Simulation summary

Compound  Symmetry  Functional  Magnetization M [μ_B/atom]
CrVS3  P21/m  r2SCAN  0.0